First-principles data

hydroxylated α-cristobalite SiO2(101) with 4.9 single silanols per nm², reaction O-SiH3* + H2O + H2O → O-SiH2(OH)* + H2 + H2O (co-reactant's ligand exchange; following O-H* + SiH3(NiPr2) → O-SiH3* + HNiPr2; the grafted Si is bonded to one O of the surface), lateral cell area of 1.63 nm²
functional: rev-vdW-DF2//r²SCAN+rVV10
remark: r2SCAN+rVV10 missed its lab check on barriers; a higher saddle may lie on the way
activation barrier (from the adsorbed state): 1.27 eV
transition-state energy (relative to the separated reactants): -0.03 eV
reverse barrier (from the adsorbed products): 1.64 eV